Computed values

Task: estimate the r2SCAN result for alpha-quartz silicon dioxide(0001) in P3₂21, trigonal (7.3 Å film).
Answer: average nearest-neighbor distance 1.577 Å, slab thickness between the outermost nuclei 6.473 Å and shortest interatomic contact 1.513 Å

Task: estimate the PBE result for a (110)-oriented surface of cubic lanthanum hexaboride (LaB₆) in Pm3̄m, cubic (14.7 Å film).
Answer: average nearest-neighbor distance 1.865 Å, slab thickness between the outermost nuclei 13.48 Å and shortest interatomic contact 1.659 Å

Q: What does PBEsol give for orthorhombic Ir1 Ni1 Ru1 Si6(100) in Imm2, orthorhombic (3.9 Å film)?
A: The average nearest-neighbor distance is 2.333 Å, the slab thickness between the outermost nuclei is 2.084 Å and the shortest interatomic contact is 2.317 Å.

Task: estimate the PBEsol result for rock-salt cadmium(II) oxide(110) (10.0 Å film).
Answer: average nearest-neighbor distance 2.283 Å, slab thickness between the outermost nuclei 8.157 Å and shortest interatomic contact 2.254 Å

Q: What does PBE give for monoclinic Co1 Mo2 S4(100) in C2/m, monoclinic (11.3 Å film)?
A: The average nearest-neighbor distance is 2.280 Å, the slab thickness between the outermost nuclei is 10.29 Å and the shortest interatomic contact is 2.202 Å.

Task: estimate the rVV10 result for a sheet of Bi5Sb3S6Se6.
Answer: average nearest-neighbor distance 2.713 Å, thickness between the outermost atoms 11.10 Å, a-axis lattice constant 4.063 Å, unit-cell parameter b 11.39 Å, mean separation ⟨d⟩ between bismuth and its 3 closest neighbors 2.797 Å and mean separation ⟨d⟩ between antimony and its 3 closest neighbors 2.677 Å

Q: What does PBEsol give for rhombohedral Al2 N1 P1(112̄0) in R3m, rhombohedral (5.2 Å film)?
A: The average nearest-neighbor distance is 1.970 Å, the slab thickness between the outermost nuclei is 4.314 Å and the shortest interatomic contact is 1.810 Å.

Q: What does PBE give for orthorhombic Cd1 O2 Pd1(110) in Pmna, orthorhombic (7.0 Å film)?
A: The average nearest-neighbor distance is 2.045 Å, the slab thickness between the outermost nuclei is 5.443 Å and the shortest interatomic contact is 1.989 Å.

Q: What does PBEsol give for the (100) surface of CeCuSb2 in P4/nmm (4.3 Å film)?
A: The average nearest-neighbor distance is 2.759 Å, the slab thickness between the outermost nuclei is 3.349 Å and the shortest interatomic contact is 2.600 Å.

Task: estimate the PBE result for orthorhombic Ge1 Mo1 Si1(100) in Cmmm, orthorhombic (7.0 Å film).
Answer: average nearest-neighbor distance 2.583 Å, slab thickness between the outermost nuclei 4.948 Å and shortest interatomic contact 2.510 Å

Task: estimate the r2SCAN+D3(BJ) result for a nanosheet of triclinic ordered Al₀.₂₅In₀.₇₅Se in P1, triclinic (4 layers).
Answer: average nearest-neighbor distance 2.541 Å, thickness between the outermost atoms 17.85 Å and avg. interlayer spacing 4.865 Å

Q: What does PBE give for the (11-20) surface of WC-type NbN in P-6m2 (7.4 Å film)?
A: The average nearest-neighbor distance is 2.144 Å, the slab thickness between the outermost nuclei is 5.720 Å and the shortest interatomic contact is 2.052 Å.

Task: estimate the PBEsol result for orthorhombic C3 Ti2 V1(001) in Immm, orthorhombic (18.0 Å film).
Answer: average nearest-neighbor distance 2.076 Å, slab thickness between the outermost nuclei 16.33 Å and shortest interatomic contact 2.002 Å

Q: What does PBE give for orthorhombic C1 N2 Ta3(010) in Amm2, orthorhombic (9.2 Å film)?
A: The average nearest-neighbor distance is 2.057 Å, the slab thickness between the outermost nuclei is 8.263 Å and the shortest interatomic contact is 1.985 Å.

Task: estimate the PBEsol result for tetragonal Al2 Mn1 Mo3(110) in P4mm, tetragonal (4.4 Å film) (remark: doubtful).
Answer: average nearest-neighbor distance 2.438 Å, slab thickness between the outermost nuclei 2.514 Å and shortest interatomic contact 2.215 Å

Task: estimate the r2SCAN result for α-quartz beryllium difluoride(0001) (10.6 Å film) (remark: doubtful).
Answer: average nearest-neighbor distance 1.507 Å and shortest interatomic contact 1.401 Å

Task: estimate the PBE result for trigonal C4 Mo1 Si3(112̄0) in P3m1, trigonal (7.8 Å film).
Answer: average nearest-neighbor distance 1.862 Å, slab thickness between the outermost nuclei 6.537 Å and shortest interatomic contact 1.767 Å

Q: What does r2SCAN give for tetragonal O6 Sn1 Sr2 Ti1(100) in I4/m, tetragonal (8.4 Å film)?
A: The average nearest-neighbor distance is 2.043 Å, the slab thickness between the outermost nuclei is 7.834 Å and the shortest interatomic contact is 1.759 Å.

Task: estimate the PBE result for 4H hexagonal elemental silver(101̄0) (7.6 Å film).
Answer: average nearest-neighbor distance 2.887 Å, slab thickness between the outermost nuclei 6.357 Å and shortest interatomic contact 2.859 Å

Task: estimate the rev-vdW-DF2 result for a nanosheet of rhombohedral Bi1 Ge1 Sb1 Se4 in R3m, rhombohedral (2 layers).
Answer: average nearest-neighbor distance 2.812 Å, thickness between the outermost atoms 23.72 Å and avg. interlayer spacing 13.17 Å

Task: estimate the PBEsol result for trigonal Hg1 Mg3 S2 Te2(112̄0) in P3m1, trigonal (4.3 Å film).
Answer: average nearest-neighbor distance 2.478 Å, slab thickness between the outermost nuclei 3.244 Å and shortest interatomic contact 2.372 Å

Task: estimate the PBE result for the (010) surface of K2AgTaS4 in Fddd (10.1 Å film).
Answer: average nearest-neighbor distance 2.545 Å, slab thickness between the outermost nuclei 9.214 Å and shortest interatomic contact 2.289 Å

Q: What does PBEsol give for the (100) surface of InGa2As3 in Imm2 (4.1 Å film)?
A: The average nearest-neighbor distance is 2.447 Å, the slab thickness between the outermost nuclei is 2.603 Å and the shortest interatomic contact is 2.412 Å.

Task: estimate the PBEsol result for wurtzite gallium(III) arsenide(112̄0) (8.0 Å film).
Answer: average nearest-neighbor distance 2.437 Å, slab thickness between the outermost nuclei 6.465 Å and shortest interatomic contact 2.419 Å